First-principles data

We ran r2SCAN on TiRu4Ge3 (Pmmm) and found that its formation enthalpy is -0.44 eV atom⁻¹.
When a (100) film of Fe7Ni3 (about 13 Å thick ({110} on the underlying cubic axes), with Co for the outermost Fe) is calculated with PBEsol, the average nearest-neighbor distance ⟨dNN⟩ is 2.413 Å, the thickness between the outermost atoms is 11.18 Å and the distance from a substituent to the closest unsubstituted atom of the slab is 2.368 Å.
When the (001) facet of ScTi₅Co₆ (Immm, #71) (12.6 Å film) is calculated with PET-OMat-S (machine-learned potential), the γ_surf is 1.92 J/m^2.
We ran PBEsol+DMFT on a neutral Ba vacancy (site 2 of 2) in Ba3Ru2NiO9 (P-3m1) (30-atom cell) (remark: not the ground state) and found that its max. long-lived d moment (PM state) is 2.250 μB and its largest equal-time local magnetic moment of any d shell is 2.601 μB.
We ran PBEsol on S-site As (site 1 of 4) in CdHgSSe (Cm, #8) (1 in 8) and found that its substitution energy is 1.63 eV.
When a thin film exposing the (001) face of ZrNb₂Mo₂ (about 9 Å thick (on the ordered crystal's own axes), with Cr for the outermost Mo) is calculated with PBEsol, the average nearest-neighbor distance ⟨dNN⟩ is 2.641 Å, the thickness between the outermost atoms is 7.055 Å and the distance from a substituent to the closest unsubstituted atom of the slab is 2.510 Å.
When Hf substituting for Ca (next to 4 As and 6 Pt) in CaPtAs (Pmc21) (1 in 8) is calculated with r2SCAN+rVV10+SOC (remark: doubtful: it includes the strain energy of another functional's geometry), the substitution energy is 1.04 eV.
When the (010) surface of La2Cu2O5 (Pbam) (20.8 Å film) is calculated with HSE06, the work function φ is 3.98 eV.
When the (100) facet of Cs₂AuH₅ (I4mm, #107) (12.4 Å film) is calculated with HSE06, the calculated band gap is 2.41 eV.
We ran PET-MAD-S 1.6 (machine-learned potential) on Ga-site Sn in Hf₃Co₃Ga (Cmcm, #63) (1 in 6) and found that its substitution energy is 0.66 eV.
When Tl-site Cd (8-fold site) in Pd₃Tl₂S₂ (R-3m, #166) (1 in 8) is calculated with optB88-vdW, the density of states N(E) averaged over approximately EF ± 0.4 eV is 0.502 states/eV per atom.
When Zn substituting for In in Au3InBi2 (C2/m) (1 in 6) is calculated with r2SCAN (remark: doubtful), the density of states N(E) averaged over approximately EF ± 0.4 eV is 0.312 states/eV per atom.